Compound & Symmetry & System & Method & Result & measured \\
\hline
trigonal B3N2P & P3m1 & - & r2SCAN & lattice constant a 2.782 angstrom; lattice constant c 13.76 angstrom; mass density 3.290 g cm⁻³; mean nearest-neighbour distance 1.624 angstrom & - \\
cubic BaBrI & F-43m & at 2 GPa & PBEsol & lattice constant a 7.747 angstrom; mass density 4.916 g cm⁻³; mean nearest-neighbour distance 3.355 angstrom; minimum first-shell distance around I 3.355 angstrom; maximum distance from I to its first-shell neighbors 3.355 angstrom; volume strain ε_V -6.701 % & BaBrI (Pnma): density = 5.2 g/cm³ (single crystal, Eu-doped) \\
tetragonal MnFe2Ni9 & P4/mmm & under biaxial strain of +1% in the (001) plane & PBEsol & lattice constant a 3.531 angstrom; lattice constant c 10.37 angstrom; mass density 8.929 g cm⁻³; mean nearest-neighbour distance 2.459 angstrom; minimum first-shell distance around Mn 2.494 angstrom; maximum distance from Mn to its first-shell neighbors 2.496 angstrom & - \\
tetragonal PbTi2SnS6 & P4/mmm & - & PBE & lattice constant a 4.759 angstrom; lattice constant c 9.516 angstrom; mass density 4.730 g cm⁻³; mean nearest-neighbour distance 2.572 angstrom & - \\